MgCd7Te16 in P-1
functional: r2SCAN+rVV10
formation energy from the elements: -0.4 eV atom⁻¹

tetragonal LaPSe4 in #142
functional: hybrid DFT (HSE06)
mean atomic volume: 29 Å³/atom

rhombohedral Zr4N4SeBr2 in #166, (0001) facet
functional: r2SCAN+D4
surface energy γ: 0.1 J m-2

Zr6MnFeCo9ZnSn6 in P1
functional: DFT (r2SCAN)
mean atomic volume: 17 Å³/atom

monoclinic Pb3In2S6 in #12
functional: DFT (r2SCAN)
net magnetic moment μ: 0.0 μ_B/atom

trigonal SnS2 in #164, temperature: 300
functional: Boltzmann equation in PET-MAD, on a structure that the potential relaxed and DFT didn't
fractional contribution of the wave-like channel to κph at T = 300 K from the BTE using a machine-learning potential (MLP): 1.00 %
fraction of the scattering of heat-carrying phonons arising from four-phonon (4ph) processes at 300 K in a Boltzmann transport calculation with a machine learning interatomic potential (MLIP): 4.0 %
κ-weighted median phonon MFP (MLIP, BTE, 300 K): 48.6 nm
lattice thermal conductivity κa at 300 K (Boltzmann transport, ML potential): 14.88 W m-1 K-1
κph,b (300 K, MLIP + BTE): 14.88 W m-1 K-1
phonon thermal conductivity along the c axis at 300 K from the BTE with an ML potential: 0.41 W m-1 K-1

tetragonal Ni2BeZn in #123
functional: DFT (r2SCAN)
electron-phonon resistivity at 300 K: 4 micro-ohm cm

(SF3)(BF4) in P213
functional: r2SCAN+rVV10
bulk modulus: 13 GPa

trigonal Co2AlSi2 in #164, gap: HSE06, wavelength: 193, period: 100, width: 30, height: 150
functional: Meep, on r2SCAN
wire-grid polarizer extinction ratio at 193 nm: 27.2 dB
wire-grid transmittance T at λ = 193 nm: 34 %

zinc-blende LaN
functional: hybrid DFT (HSE06)
calculated smallest valence-to-conduction band separation at the same k-point: 3.21 eV
calculated band gap including spin-orbit coupling: 2.08 eV
mass density: 5.81 g/cm^3
energy above the lowest-energy combination of other phases: 77 meV/atom
lab value: LaN (Fm-3m): density 6.85 g/cm³

orthorhombic CuMgF4 in #65
functional: r2SCAN+U
formation energy from the elements: -2.8 eV atom⁻¹

triclinic Zn2Ga10SiAs2Te13 in #1
functional: DD-r2SCANH with spin-orbit coupling
calculated bandgap: 1.4 eV

orthorhombic Cs2HgGeTe4 in #70
functional: r2SCAN+rVV10
bulk modulus: 13 GPa

rhombohedral PbBi3Sb6 in #160, start: r²SCAN
functional: G₀W₀@r2SCAN
inelastic lifetime τ of 2 eV electrons in the G0W0 approximation: 17.8 fs
inelastic mean free path (IMFP) of 2 eV electrons from G₀W₀: 14.9 nm
hot-hole lifetime at 2 eV (G0W0): 7.9 fs
hot-hole inelastic mean free path λh at 2 eV from one-shot GW: 5.5 nm
inelastic mean free path (IMFP) of 5 eV electrons from G₀W₀: 1.8 nm

monoclinic Se2S in #5
functional: AMSET without the carriers' screening of phonons (r2SCAN's bands fitted to HSE06's, with spin-orbit coupling)
relative contribution of polar optical phonons to electron scattering in the pure crystal at 900 K: 25 %
n-type power factor anisotropy at 900 K (AMSET, best-axis peak over worst-axis value at the same doping): 1.5
AMSET power factor at 900 K and optimal electron doping along the most favourable axis: 7.2 μW/(cm K²)
electrical conductivity at an electron concentration of 10¹⁹ cm⁻³ and 900 K (AMSET): 6 S/cm
electron mobility at n = 10¹⁹ cm⁻³ and 900 K (AMSET): 4 cm2/V·s

monoclinic ZrSe2S in #11
functional: vdW-DF-cx
mean atomic volume: 22 Å³/atom

Tl2BaSnTe4 in Ama2
functional: hybrid DFT (HSE06)
calculated bandgap: 1.2 eV

SrB2O4 in Pbca
functional: DFT (r2SCAN)
shear modulus G: 40 GPa
modulus of elasticity: 102 GPa

MgAs2I2 in R-3m
functional: rev-vdW-DF2
net magnetic moment μ: 0.0 μ_B/atom

K2SrCr2O8 in R-3m
functional: r2SCAN+rVV10
formation energy from the elements: -2.4 eV atom⁻¹

Rh2Ir in Cmcm, elements: metals
functional: DFT (r2SCAN)
minimum anti-site pair energy: 0.02 eV

chalcopyrite BeSiN2 in I-42d
functional: hybrid DFT (HSE06)
calculated smallest valence-to-conduction band separation at the same k-point: 4.87 eV
mass density: 3.27 g/cm^3
energy above the lowest-energy combination of other phases: -137 meV/atom
lab value: BeSiN2 (wurtzite, P63mc): density 3.24 g/cm³ (X-ray density)

Hf3OS5 in P21/m
functional: TASK
excess of the minimum direct energy gap over Eg (DFT, TASK functional): 0.11 eV

orthorhombic Ba3Ag4Ga4 in #71, (101) facet
functional: DFT (r2SCAN)
workfunction: 2.4 eV